First-principles data

We ran r2SCAN+SOC on LaPdPtGe2 (I-4m2, #119) and found that its atomic volume is 19.5 Å3/atom.
We ran PBEsol on Na2HgSnS2Te2 (Fmm2, #42) and found that its atomic volume is 31.9 Å3/atom.
When Ga2AlAs3 (Cmc21) (-1.5% uniaxial strain along [100]) is calculated with HSE06, the atomic volume is 22.7 Å3/atom.
When SrPdF6 (R-3m, #166) is calculated with PBEsol, the atomic volume is 13.1 Å3/atom.
When CoNiSi2 (Pmc21, #26) (biaxial ε_∥ = -0.5%, (001) plane) is calculated with r²SCAN, the atomic volume is 11.6 Å3/atom.
We ran HSE06 on Ba3Mg4Zn2Sb6 (P31m) (-2.4% uniaxial strain along [11-20]) and found that its atomic volume is 30.9 Å3/atom.
We ran PBEsol on ZrTi3Co2Ni2Ge4 (Pm, #6) (at 4.5 GPa) and found that its atomic volume is 13.5 Å3/atom.
When Hf2SiGe (Pmmm) is calculated with rev-vdW-DF2, the atomic volume is 18.4 Å3/atom.